DFT results

- the gas-phase insertion ScCl3 + SiHCl → Sc(SiHCl2)Cl2: ωB97X-D3(BJ) length of the first reactant's scandium–chlorine bond undergoing reaction 2.27 angstrom, Sc–Cl Mayer bond order in the first reactant (reacting bond) 1.09, Hirshfeld charge of Sc in the first reactant 0.70 e